DFT results

Crystal & Symmetry & System & Functional & Remark & Result \\
\hline
wurtzite AlN & P63mc & vacancy of N, net spin 1 μB at charge 0 and 0 μB at charge -1 & r²SCAN & the spin is unsure; this method missed its lab check & transition level above valence band (0/-1) 4.29 eV; transition level below conduction band (0/-1) 0.61 eV \\
Ta$_{3}$N$_{5}$ & Cmcm, #63 & tungsten interstitial defect & DD-RSH-CAM & a lower state may be missing; spin-orbit coupling matters here, and is left out; less sure for a partly filled d or f shell; an unsure finite-size correction; this method missed its lab check & transition level above valence band (+6/+4) 1.20 eV; transition level below conduction band (+6/+4) 1.10 eV \\
β-MoSi$_{2}$ & - & tellurium at the silicon position & DD-RSH-CAM & an unsure finite-size correction; a less sure level; may be too deep; a charge may not be stable; this method missed its lab check & transition level above valence band (+2/+1) 0.34 eV; transition level below conduction band (+2/+1) 0.03 eV; transition level above valence band (+1/0) 0.35 eV; transition level below conduction band (+1/0) 0.01 eV \\
alpha-quartz SiO$_{2}$ & - & phosphorus at the silicon position & DD-RSH-CAM & the host's gap may be too wide; this method missed its lab check & transition level above valence band (+1/-1) 8.21 eV; transition level below conduction band (+1/-1) 2.71 eV \\
4H-SiC & - & rhodium interstitial defect, net spin 2 μB at charge +1 and 1 μB at charge 0, in a metastable form at charge 0 & DD-r2SCAN & the spin is unsure & transition level above valence band (+1/0) 1.57 eV; transition level below conduction band (+1/0) 1.93 eV \\
single nickel atom adsorbed on a suspended InSe monolayer & - & - & r2SCAN+rVV10 + spin-orbit coupling & the same atoms are lower as another defect; such values missed their lab check & transition level above valence band (+1/0) 1.49 eV; transition level below conduction band (+1/0) 0.56 eV; transition level relative to the vacuum level (+1/0) -4.75 eV; transition level above valence band (0/-1) 1.54 eV; transition level below conduction band (0/-1) 0.51 eV; transition level relative to the vacuum level (0/-1) -4.70 eV \\
diamond cubic Si & - & fluorine interstitial defect, in its lowest form at each charge & HSE06 & - & transition level above valence band (+1/-1) 0.81 eV; pressure coefficient of the transition level's height above the valence band (+1/-1) -26 meV/GPa; pressure coefficient of the transition level's depth below the conduction band (+1/-1) 8 meV/GPa \\
cubic CaF$_{2}$ & - & oxygen at the fluorine position & r2SCAN with HSE06 band edges & the carriers may be the host's own; a charge may not be stable; the host's gap may be too narrow; this method missed its lab check & transition level above valence band (+2/+1) 0.68 eV; transition level below conduction band (+2/+1) 8.77 eV \\
corundum (Al$_{2}$O$_{3}$) & - & iron at the aluminum position & r2SCAN with HSE06 band edges & less sure for a partly filled d or f shell; the host's gap may be too narrow; this method missed its lab check & transition level above valence band (-1/-2) 7.46 eV; transition level below conduction band (-1/-2) 0.65 eV \\
added Mg atom in a-SiCN:H (H content 39 at.%) & - & mean over cells' lowest sites & DD-PBE0 on r2SCAN geometries & not checked against measurements; the glass is a bond-switching model & transition level above valence band (+2/0) 2.37 eV \\
Pb$_{2}$ZrTiO$_{6}$ & R3m, #160 & copper at the titanium position & HSE06 & less sure for a partly filled d or f shell; the host's gap is unsure; this method missed its lab check & transition level above valence band (-1/-2) 0.80 eV; transition level below conduction band (-1/-2) 3.13 eV; transition level above valence band (-2/-3) 2.59 eV; transition level below conduction band (-2/-3) 1.34 eV \\
cubic BAs & F-43m & Na on B's site & DD-RSH-CAM & a charge may not be stable & transition level above valence band (-1/-2) 1.50 eV; transition level below conduction band (-1/-2) 0.30 eV \\
N on O's site in amorphous In-Ga oxide (In:Ga = 1:2) & - & at an O site originally bonded to Ga at 1.93 Å, Ga at 1.95 Å, Ga at 1.97 Å, In at 2.15 Å & r²SCAN & a learned potential made the glass; not checked against measurements, and a related check on crystals missed; one site in one model; may include the glass's own relaxation; includes a lasting rearrangement of the glass & transition level above valence band (+1/-1) 1.29 eV \\
substitutional defect N_O in an unsupported BiOCl sheet one monolayer thick & - & - & r2SCAN+rVV10 + spin-orbit coupling & one charge is never the lowest in HSE06 (negative U); such values missed their lab check & transition level above valence band (0/-1) 0.36 eV; transition level below conduction band (0/-1) 2.49 eV; transition level relative to the vacuum level (0/-1) -7.38 eV \\
zinc-blende ZnS & F$\bar{4}$3m, #216 & complex formed by a hydrogen interstitial defect and a hydrogen interstitial defect, in its lowest form at each charge & DD-r2SCAN & the pair may not be bound; not checked against measurements & transition level above valence band (+2/0) 0.88 eV; pressure coefficient of the transition level's height above the valence band (+2/0) -67 meV/GPa; pressure coefficient of the transition level's depth below the conduction band (+2/0) 129 meV/GPa \\
Se on S's site in free-standing monolayer 1T-SnS2 & - & - & r2SCAN+rVV10 & such values missed their lab check & transition level above valence band (+2/0) -0.28 eV; transition level below conduction band (+2/0) 2.23 eV; transition level relative to the vacuum level (+2/0) -7.39 eV \\
ceria (CeO$_{2}$) & - & molybdenum at the cerium position & HSE06 & less sure for a partly filled d or f shell; r2SCAN misplaces the host's 4f levels; the host's gap may be too narrow & transition level above valence band (+2/+1) 3.05 eV; transition level below conduction band (+2/+1) 0.58 eV; transition level above valence band (+1/0) 3.41 eV; transition level below conduction band (+1/0) 0.21 eV \\
beta-Si3N4 & P63/m & Re on Si's site, net spin 1 μB at charge +2 and 2 μB at charge +1 & r²SCAN & this method missed its lab check & transition level above valence band (+2/+1) 0.34 eV; transition level below conduction band (+2/+1) 4.64 eV \\
2H-MoS$_{2}$ & P6$_{3}$/mmc, #194 & tungsten interstitial defect & HSE06 & a lower state may be missing; spin-orbit coupling matters here, and is left out; less sure for a partly filled d or f shell; a charge may not be stable; this method missed its lab check & transition level above valence band (+2/+1) 0.78 eV; transition level below conduction band (+2/+1) 0.66 eV; transition level above valence band (+1/0) 0.99 eV; transition level below conduction band (+1/0) 0.46 eV; transition level above valence band (0/-1) 1.20 eV; transition level below conduction band (0/-1) 0.25 eV \\
substitutional Te on the S site in freestanding 1T-ZrS$_{2}$ monolayer & - & - & rev-vdW-DF2 & one charge is never the lowest in HSE06 (negative U); such values missed their lab check & transition level above valence band (+2/+1) -0.23 eV; transition level below conduction band (+2/+1) 1.37 eV; transition level relative to the vacuum level (+2/+1) -6.82 eV; transition level above valence band (+1/0) -0.03 eV; transition level below conduction band (+1/0) 1.17 eV; transition level relative to the vacuum level (+1/0) -6.63 eV \\
wurtzite GaN & P63mc & Si on Ga's site next to interstitial H, in its lowest form at each charge & HSE06 & the pair may not be bound; not checked against measurements & transition level above valence band (+2/0) 2.33 eV; pressure coefficient of the transition level's height above the valence band (+2/0) -17 meV/GPa; pressure coefficient of the transition level's depth below the conduction band (+2/0) 55 meV/GPa \\
substitutional N on the O site in amorphous Ga-Zn-O (Ga:Zn = 1:5) & - & at an O site originally bonded to Zn at 1.89 Å, Zn at 1.94 Å, Zn at 1.96 Å, Zn at 2.19 Å & r²SCAN & a learned potential made the glass; not checked against measurements, and a related check on crystals missed; one site in one model & transition level above valence band (+1/-1) 0.75 eV \\
HfZrO4 & Pc & Cu on Hf's site, net spin 3 μB at charge +2 and 4 μB at charge +1, in a metastable form at charge +2 & HISS & the same atoms are lower as another defect; may be a broken-symmetry spin state; one charge is never the lowest (negative U); the spin is unsure; the host itself traps this carrier about as well; this method missed its lab check & transition level above valence band (+2/+1) 0.87 eV; transition level below conduction band (+2/+1) 5.63 eV \\
bixbyite Y$_{2}$O$_{3}$ & - & sodium at the yttrium position, on the 8a site with 6 O neighbours at a mean 2.28 Å & DD-RSH-CAM & the host's gap may be too wide & transition level above valence band (-1/-2) 2.46 eV; transition level below conduction band (-1/-2) 4.62 eV \\